First-principles data

CsNaPH (space group P3m1); PBEsol; average volume per atom 26.2 Å^3/atom